Calculations on a near-interface B_Si defect on a Si DB site (three N neighbors) in the SiO2/Si3N4 stack (z = 2.0 Å into amorphous Si3N4, with z = 0 at interface 1) with HISS (remark: one site in one model; shallow levels aren't counted) yield an equilibrium charge state over the entire bandgap of amorphous Si3N4 of 0.00 e.

Calculations on the electron-induced heterolysis SiCl(NH2) → SiCl⁺ + NH2⁻ in the gas phase with CCSD(T)//ωB97X-D3(BJ) (remark: not checked against measurements) yield a thermodynamic threshold (T = 0 K) of 11.07 eV.

Calculations on TaPd2 (Immm) with r2SCAN meta-GGA (remark: not checked against measurements) yield a ballistic-limit conductance per cross-sectional area, current crossing the (111) plane of 0.885 ×10¹⁵ S/m² and a ⟨G/A⟩ in the ballistic limit, averaged over all plane normals of 0.786 ×10¹⁵ S/m².

With HISS, we obtain for regular O site near the interface between amorphous InGaZnO4 and amorphous Al2O3 on top of it (0.4 Å into the amorphous Al2O3 from interface 2, total charge +1, reaction: O-H → H on another O, sought towards the channel's middle) (remark: one path at one site in one model; the start is hardly a minimum; not checked against measurements) a forward energy barrier of 0.04 eV and a reaction energy of -0.91 eV.

With PBE0-D3(BJ)/SMD//B3LYP-D4, we obtain for Si–H bond breaking by F⁻ attack on SiH(GeH3)F-H in water (cluster model for SiGe) (associative attack at 1 molar etchant, with 3 more water molecules included explicitly) (remark: this method missed its lab check) a Gibbs free energy of the reactant complex relative to the separated reactants at 25 °C of 40.1 kJ mol⁻¹, a relative Gibbs energy of the intermediate adduct (25 °C, separated reactants taken as zero) of 5.2 kJ mol⁻¹, a Gibbs energy of the second transition state relative to the separated reactants (Si-O forms, Si-H breaks and 2 H transfers, 25 °C) of 88.7 kJ/mol and a Gibbs energy ΔG of the post-reactive complex relative to the reactants at infinite separation (25 °C) of -69.6 kJ mol⁻¹.

Calculations on Be-doped polar orthorhombic Hf0.5Zr0.5O2 (Pca2₁) with Be on 3.12% of cation sites and charge-compensating vacancies on 1.56% of O sites ((111)-oriented film at +2% biaxial strain, single Zr16Hf15BeO63 special quasirandom structure) with DFT (PBEsol) (remark: not checked against measurements) yield a direction-averaged clamped-strain static permittivity of 27.5, a static dielectric constant perpendicular to the film plane at constant strain of 28.2, a direction-averaged optical permittivity of 5.21, a static dielectric constant along the long a axis at fixed strain of 22.4, a static dielectric constant along b at fixed strain of 30.4 and a static dielectric constant along the polar c axis at fixed strain of 29.8.

With r2SCAN+rVV10, we obtain for HCl adsorbed on Ge(100)-(2×1), with one H on each dimer atom (coverage 0.78 per nm², intact) (remark: not checked against measurements) a binding energy to the surface (negative if bound) of -0.20 eV.

With r2SCAN+rVV10 on rescaled r2SCAN geometries, we obtain for migration of the F interstitial in Ag (Fm-3m) (remark: not checked against measurements) a migration energy for three-dimensional diffusion excluding zero-point energy of 0.34 eV and a 3D diffusion barrier with r2SCAN zero-point correction of 0.34 eV.